crystal, symmetry, functional, remark, result
2H-WTe2, P63/mmc, r²SCAN+rVV10, with spin-orbit coupling, energy relative to competing phases 58 meV atom⁻¹
Ti4MgO3, #166, r²SCAN, -, energy relative to competing phases 32 meV atom⁻¹; electronic DOS g(EF) 0.27 per eV per atom
PbCoSiO4, P21, r²SCAN+U, -, energy relative to competing phases 0 meV atom⁻¹
TiMnSiO5, #2, r²SCAN+U, -, energy relative to competing phases 25 meV atom⁻¹
Bi6LaSr7Br2, #225, r²SCAN+rVV10, -, energy relative to competing phases 86 meV atom⁻¹
OsIr, Pmma, r²SCAN, with spin-orbit coupling, energy relative to competing phases 42 meV atom⁻¹
SnRb2Cl2F2, #62, r²SCAN+rVV10, -, energy relative to competing phases 14 meV atom⁻¹
Mg7Sc3N2, #164, r²SCAN, -, energy relative to competing phases 14 meV atom⁻¹; electronic DOS g(EF) 0.41 per eV per atom